DFT results

r²SCAN predicts that tetragonal Pb2Rh in I4/mmm has a density of 11.97 g/cm³, an energy above competing phases of 83 meV/atom, a cohesive energy of 3.73 eV/atom and a states at Fermi level of 0.51 per eV per atom.

r²SCAN predicts that tetragonal Ga8LaPd2Ru6 in I4/mmm has a magnetic moment of 0.00 μB/atom.

r2SCAN+rVV10 predicts that hexagonal AgC2ISc4 in P-6m2 (remark: the magnetic order is undecided) has a largest atomic moment of 0.09 μB, a magnetisation of 0.05 T and a size of the spin polarisation at Fermi level of 24 %.

r²SCAN gives monoclinic Li2Na3O6Re in C2/m a magnetic moment of 0.00 μB/atom.